Compound, Space group, Theory, Remark, Result
CsLiZnF6, No. 149, r2SCAN, doubtful: two programs disagree under PBEsol, lattice constant c 6.388 Å
Li2CaSe2, P-3m1, PBEsol+D3(BJ), -, energy of formation -1.6 eV per atom